Simulation summary

At the rev-vdW-DF2 level, an ordered monolayer of the phosphonic acid C12H24F3O3P (R-PO(OH)2 → RPO3H* + ½ H2, R = 12,12,12-trifluorododecyl) on Ag(111) (clean surface) (1-molecule cell, 3.47 molecules/nm²) (remark: not checked against measurements) shows an energy change per molecule on reaction of the gas with the uncoated surface (negative if energy is released) of -2.02 eV, a ΔE_rxn per unit area (vs uncoated surface + gas, negative if exothermic) of -7.0 eV/nm² and a work function Φ of the uncoated substrate of 4.81 eV.
At the rev-vdW-DF2 level, an ordered monolayer of the carboxylic acid C12H24O3 (R-COOH → RCOO* + ½ H2, R = 11-hydroxyundecyl) on Pt(111) (clean surface) (1-molecule cell, 3.75 molecules/nm²) (remark: not checked against measurements) shows an energy change per molecule on reaction of the gas with the uncoated surface (negative if energy is released) of -1.15 eV, a ΔE_rxn per unit area (vs uncoated surface + gas, negative if exothermic) of -4.3 eV/nm² and a work function Φ of the uncoated substrate of 5.99 eV.
At the BEEF-vdW on rev-vdW-DF2 geometries level, an ordered monolayer of the phosphonic acid C11H26NO3P (R-PO(OH)2 → RPO3H* + H*, R = 11-aminoundecyl, H* on a surface anion) on clean monoclinic ZrO2(-111) (1-molecule cell, 2.25 molecules/nm²) (remark: not checked against measurements; protons moved, so the layer isn't quite the equation's product) shows an energy change per molecule on reaction of the gas with the uncoated surface (negative if energy is released) of -3.48 eV.
At the BEEF-vdW on rev-vdW-DF2 geometries level, an ordered monolayer of the thiol C10H5F17S (R-SH → RS* + ½ H2, R = 1H,1H,2H,2H-perfluorodecyl) on Ir(111) (clean surface) (1-molecule cell, 2.62 molecules/nm²) (remark: not checked against measurements; a thicker slab probably binds a little more strongly) shows an energy change per molecule on reaction of the gas with the uncoated surface (negative if energy is released) of -2.25 eV.
According to BEEF-vdW on rev-vdW-DF2 geometries, an ordered monolayer of the sulfonic acid C6H6O3S (R-SO3H → RSO3* + H*, R = phenyl, H* on a surface anion) on bare wurtzite ZnO(10-10) (2.98 molecules per nm², 1 per cell) (remark: not checked against measurements) has an energy change per molecule on reaction of the gas with the uncoated surface (negative if energy is released) of -2.68 eV.
At the rev-vdW-DF2 level, an ordered monolayer of the phosphonic acid C12H27O3P (R-PO(OH)2 → RPO3H* + ½ H2, R = dodecyl) on Ru(0001) (clean surface) (1-molecule cell, 3.97 molecules/nm²) (remark: not checked against measurements) shows an energy change per molecule on reaction of the gas with the uncoated surface (negative if energy is released) of -2.97 eV, a ΔE_rxn per unit area (vs uncoated surface + gas, negative if exothermic) of -11.8 eV/nm² and a work function Φ of the uncoated substrate of 5.34 eV.
At the r2SCAN+rVV10 on rev-vdW-DF2 geometries level, an ordered monolayer of the phosphonic acid C11H23O3P (R-PO(OH)2 → RPO3H* + H*, R = undec-10-enyl, H* on a surface anion) on bare AlN(10-10) surface (2-molecule cell, 2.59 molecules/nm²) (remark: not checked against measurements; protons moved, so the layer isn't quite the equation's product) shows an energy change per molecule on reaction of the gas with the uncoated surface (negative if energy is released) of -7.61 eV.
According to r2SCAN+rVV10 on rev-vdW-DF2 geometries, an ordered monolayer of the thiol C4H10S (R-SH → RS* + ½ H2, R = butyl) on bare RuAl(110) surface (1-molecule cell, 3.99 molecules/nm²) (remark: not checked against measurements; r2SCAN+rVV10's magnetism here may be an artefact) has an energy change per molecule on reaction of the gas with the uncoated surface (negative if energy is released) of -2.58 eV and a work function Φ of the uncoated substrate of 4.81 eV.
At the BEEF-vdW on rev-vdW-DF2 geometries level, an ordered monolayer of the carboxylic acid C7H6O2 (R-COOH → RCOO* + ½ H2, R = phenyl) on Pd(111) (clean surface) (2-molecule cell, 5.09 molecules/nm²) (remark: not checked against measurements; r2SCAN+rVV10's magnetism here may be an artefact; without spin, though the layer may be magnetic) shows an energy change per molecule on reaction of the gas with the uncoated surface (negative if energy is released) of -0.15 eV.
At the BEEF-vdW on rev-vdW-DF2 geometries level, an ordered monolayer of the amine C12H27N (R-NH2 → RNH2*, R = dodecyl) on clean h-La2O3(0001) surface (2-molecule cell, 4.99 molecules/nm²) (remark: not checked against measurements) shows an energy change per molecule on reaction of the gas with the uncoated surface (negative if energy is released) of -0.38 eV.
According to optB88-vdW on rev-vdW-DF2 geometries, an ordered monolayer of the phosphonic acid C4H11O3P (R-PO(OH)2 → RPO3H* + H*, R = butyl, H* on a surface anion) on adsorbate-free α-Al2O3(1-102) (2-molecule cell, 2.74 molecules/nm²) (remark: not checked against measurements; protons moved, so the layer isn't quite the equation's product) has an energy change per molecule on reaction of the gas with the uncoated surface (negative if energy is released) of -4.56 eV.
According to rev-vdW-DF2, an ordered monolayer of the amine C10H6F17N (R-NH2 → RNH2*, R = 1H,1H,2H,2H-perfluorodecyl) on bare GaN(10-10) surface (2-molecule cell, 2.43 molecules/nm²) (remark: not checked against measurements; protons moved, so the layer isn't quite the equation's product) has an energy change per molecule on reaction of the gas with the uncoated surface (negative if energy is released) of -2.79 eV and a ΔE_rxn per unit area (vs uncoated surface + gas, negative if exothermic) of -6.8 eV/nm².
At the rev-vdW-DF2 level, an ordered monolayer of the alcohol C18H38O (R-OH → RO* + ½ H2, R = octadecyl) on Ta(110) (clean surface) (1-molecule cell, 4.35 molecules/nm²) (remark: not checked against measurements) shows an energy change per molecule on reaction of the gas with the uncoated surface (negative if energy is released) of -3.60 eV, a ΔE_rxn per unit area (vs uncoated surface + gas, negative if exothermic) of -15.6 eV/nm² and a work function Φ of the uncoated substrate of 5.04 eV.
At the optB88-vdW on rev-vdW-DF2 geometries level, an ordered monolayer of the thiol C6HF5S (R-SH → RS* + H*, R = pentafluorophenyl, H* on a surface anion) on adsorbate-free rutile-type TiO2(110) (2-molecule cell, 2.09 molecules/nm²) (remark: not checked against measurements; sensitive to the slab's thickness) shows an energy change per molecule on reaction of the gas with the uncoated surface (negative if energy is released) of -1.55 eV.
According to optB88-vdW on rev-vdW-DF2 geometries, an ordered monolayer of the amine C8H19N (R-NH2 → RNH2*, R = octyl) on bare θ-TaN(0001), Ta termination (2-molecule cell, 3.84 molecules/nm²) (remark: not checked against measurements; the uncoated surface has a lower, rebuilt form) has an energy change per molecule on reaction of the gas with the uncoated surface (negative if energy is released) of -2.01 eV.
According to r2SCAN+rVV10 on rev-vdW-DF2 geometries, an ordered monolayer of the carboxylic acid C13H23F3O2 (R-COOH → RCOO* + ½ H2, R = 12,12,12-trifluorododecyl) on bare Al(111) (3.63 molecules per nm², 1 per cell) (remark: not checked against measurements; a thicker slab binds a little more weakly) has an energy change per molecule on reaction of the gas with the uncoated surface (negative if energy is released) of -2.76 eV.
At the BEEF-vdW on rev-vdW-DF2 geometries level, an ordered monolayer of the amine C18H39N (R-NH2 → RNH2*, R = octadecyl) on Cu(110) (clean surface) (1-molecule cell, 5.58 molecules/nm²) (remark: not checked against measurements; a thicker slab binds a little more weakly) shows an energy change per molecule on reaction of the gas with the uncoated surface (negative if energy is released) of -1.37 eV.
According to rev-vdW-DF2, an ordered monolayer of the thiol C12H10S (R-SH → RS* + ½ H2, R = biphenyl-4-yl) on bare NiAl(110) surface (2-molecule cell, 4.33 molecules/nm²) (remark: not checked against measurements) has an energy change per molecule on reaction of the gas with the uncoated surface (negative if energy is released) of -1.84 eV, a ΔE_rxn per unit area (vs uncoated surface + gas, negative if exothermic) of -8.0 eV/nm² and a work function Φ of the uncoated substrate of 4.90 eV.
At the r2SCAN+rVV10 on rev-vdW-DF2 geometries level, an ordered monolayer of the sulfonic acid C8H18O3S (R-SO3H → RSO3* + ½ H2, R = octyl) on Ni(111) (clean surface) (1-molecule cell, 3.85 molecules/nm²) (remark: not checked against measurements) shows an energy change per molecule on reaction of the gas with the uncoated surface (negative if energy is released) of -2.05 eV and a work function Φ of the uncoated substrate of 5.03 eV.
According to rev-vdW-DF2, an ordered monolayer of the silanetriol C7H10O3Si (O-H* + R-Si(OH)3 → O-Si(OH)2R* + H2O, R = benzyl) on hexagonal 4H-SiC(0001) with one OH per top-layer Si (2-molecule cell, 4.88 molecules/nm²) (remark: not checked against measurements; on the hexagonally stacked one of this polytype's two terraces; the silanes aren't cross-linked) has an energy change per molecule on reaction of the gas with the uncoated surface (negative if energy is released) of -0.01 eV and a ΔE_rxn per unit area (vs uncoated surface + gas, negative if exothermic) of 0.0 eV/nm².
According to rev-vdW-DF2, an ordered monolayer of the phosphonic acid C4H11O3P (R-PO(OH)2 → RPO3H* + H*, R = butyl, H* on a surface anion) on adsorbate-free rutile-type GeO2(110) (2-molecule cell, 3.74 molecules/nm²) (remark: not checked against measurements; sensitive to the slab's thickness; a proton has passed between the heads, so the equation gives their average form) has an energy change per molecule on reaction of the gas with the uncoated surface (negative if energy is released) of -2.78 eV and a ΔE_rxn per unit area (vs uncoated surface + gas, negative if exothermic) of -10.4 eV/nm².
According to rev-vdW-DF2, an ordered monolayer of the phosphonic acid C18H39O3P (R-PO(OH)2 → RPO3H* + H*, R = octadecyl, H* on a surface anion) on bare tetragonal SrTiO3(001), TiO2-ended (1-molecule cell, 3.3 molecules/nm²) (remark: not checked against measurements) has an energy change per molecule on reaction of the gas with the uncoated surface (negative if energy is released) of -4.57 eV and a ΔE_rxn per unit area (vs uncoated surface + gas, negative if exothermic) of -15.1 eV/nm².
At the BEEF-vdW on rev-vdW-DF2 geometries level, an ordered monolayer of the thiol C11H25NS (R-SH → RS* + ½ H2, R = 11-aminoundecyl) on Co(0001) (clean surface) (1-molecule cell, 4.76 molecules/nm²) (remark: not checked against measurements) shows an energy change per molecule on reaction of the gas with the uncoated surface (negative if energy is released) of -1.89 eV and a work function Φ of the uncoated substrate of 5.13 eV.
At the BEEF-vdW on rev-vdW-DF2 geometries level, an ordered monolayer of the thiol C12H26S (R-SH → RS* + H*, R = dodecyl, H* on a surface anion) on bare MgO(100) surface (2-molecule cell, 4.55 molecules/nm²) (remark: not checked against measurements; protons moved, so the layer isn't quite the equation's product) shows an energy change per molecule on reaction of the gas with the uncoated surface (negative if energy is released) of -1.01 eV.